Task: estimate the PBEsol+DMFT result for CoNiCu3 in I4mm.
Answer: largest lasting magnetic moment of any d shell in the paramagnetic regime 1.136 Bohr magnetons, largest unscreened (instantaneous) d-shell local moment 1.686 Bohr magnetons and mass enhancement factor 2.756

Q: What does MGGAC give for Zn₅CdSe₄TeS in No. 143?
A: The electron effective mass is 0.18 m_e.

Task: estimate the r2SCAN+SOC result for the neutral Zr vacancy (7-fold site) in Pb₃Zr₅Te in No. 193 (calculated in a cell of 36 atoms).
Answer: DOS within ~0.4 eV of E_F 0.517 states/eV per atom

Q: What does LDA give for the (001) surface of Mg2Sc2Co in I4/mmm (10.0 Å film)?
A: The net spin moment is 0.0 μ_B/atom.

Task: estimate the r2SCAN+D3(BJ) result for the neutral S vacancy (site 5 of 6) in WTa₃S₆Te₂ in No. 1 (24 atoms per supercell, pure elements as reference) (remark: doubtful: it includes the strain energy of another functional's geometry).
Answer: ΔE_f 3.9 eV

Task: estimate the MACE-MPA-0 (machine-learned potential) result for neutral C at an interstitial site in Fe₇B₃ in No. 186 (40-atom cell, Fe-rich growth conditions).
Answer: ΔE_f 0.7 eV

Q: What does r2SCAN give for Ti₂HfZr₃GeSi₂ in No. 38?
A: The formation enthalpy is -0.8 eV per atom.

Q: What does PBEsol give for VLaN₂ in No. 152?
A: The stiffness matrix element C33 is 258.6 GPa, the stiffness matrix element C44 is 62.50 GPa, the isotropic Poisson ratio (VRH) is 0.322, the longitudinal sound velocity v_l (polycrystalline) is 6.046 km s⁻¹, the transverse elastic wave velocity in the polycrystal is 3.097 km s⁻¹ and the elastic Debye temperature θ_D is 423.4 K.

Q: What does LDA give for Sn₂Te₃ in No. 166?
A: The DOS within ~0.2 eV of E_F is 0.537 states/eV per atom.

Q: What does GW (G0W0 from PBEsol) give for cobalt phosphoselenide (CoPSe) in No. 61?
A: The theoretical bandgap is 1.2 eV.

Task: estimate the HSE06 result for the (101) facet of PtNb₄Ta₅ in No. 123 (film 9.6 angstroms in thickness).
Answer: theoretical bandgap 0.0 eV

Task: estimate the r2SCAN result for Br at the Te position in Pd₅ScTe in No. 123 (site fraction 1/4).
Answer: DOS within ~0.4 eV of E_F 0.382 states/eV per atom

Task: estimate the HSE06 result for Si at the P position (site 2 of 3) in Ga₇NP₃As₃ in No. 8 (site fraction 1/9) (remark: doubtful: the cells may differ in a second way, such as a distortion that only some of them made, so their differences needn't come from the stated change).
Answer: ΔE_sub 1.0 eV

Task: estimate the r2SCAN+SOC result for NbTiCN in No. 109.
Answer: DOS within ~0.2 eV of E_F 0.331 states/eV per atom

Task: estimate the PBEsol result for the (010) surface of Pb3SSe2 in P21/m (6.4 Å film).
Answer: surface energy γ 0.5 J/m2

As measured, bulk CuAu3 (ordered L1_2, Pm-3m) has a band gap of 0 eV (metallic, no gap).
Task: estimate the HSE06 result for the (100) facet of CuAu₃ in No. 59 (film 11.6 angstroms in thickness).
Answer: theoretical bandgap 0.0 eV